ordered In0.5Ga0.5Te0.75S0.25 in Fmm2, #42 was studied in MACE-MPA-0 (machine-learned potential), where its highest zone-center phonon frequency of the computed cell equals 308.8 cm⁻¹. Within Hartree-Fock, ZnInLaTeSe2 in Pm, #6 is found to have a highest zone-center phonon frequency of the computed cell of 208.1 cm⁻¹. ordered In0.75Ga0.25Sb in Amm2, #38 was studied in PBEsol, where its highest zone-center phonon frequency of the computed cell equals 202.2 cm⁻¹. ordered Sr0.5Ca0.5Co2N2 in I422, #97 was studied in PBEsol, where its highest zone-center phonon frequency of the computed cell equals 989.5 cm⁻¹. MnUBa2S2O4 in I4/mmm, #139 was studied in r2SCAN (remark: doubtful), where its highest zone-center phonon frequency of the computed cell equals 634.2 cm⁻¹. Within PBEsol, Zn3CdHg2O6 in Cm is found to have a highest zone-center phonon frequency of the computed cell of 655.8 cm⁻¹ and a mixing energy relative to Cd2HgO3 and Zn2HgO3 in the R-3m structure of 18.87 meV/atom. Within MACE-MPA-0 (machine-learned potential), ordered Pb2SnSTe0.5Se1.5 in Amm2, #38 is found to have a highest zone-center phonon frequency of the computed cell of 204.0 cm⁻¹. Within PET-OMat-S (machine-learned potential), Ni4La6N6Sb3P in Amm2, #38 is found to have a highest zone-center phonon frequency of the computed cell of 753.5 cm⁻¹ and a mixing energy relative to La3Ni2N3P2 and La3Ni2N3Sb2 in the I4/mmm structure of -2.603 meV/atom.